Simulation summary

perovskite BaZrO3 with 1 Cd for Ba in 8 formula units, stress-free, space group Pm, pseudocubic axes a ≤ b ≤ c
functional: r2SCAN+rVV10
remark: this method missed its lab check; the cell is polar, so this may be a frozen ferroelectric's response
soft TO mode frequency for E ∥ a: 132 cm⁻¹
ω_soft (E ∥ b): 214 cm⁻¹
c-axis soft-mode frequency: 199 cm⁻¹
soft-mode dielectric strength normalised to the sum over all polar phonons (E ∥ a): 0.12
fractional soft-mode contribution to ε_ion along b: 0.42
soft-mode fraction of the ionic dielectric tensor component ε_ion,cc: 0.33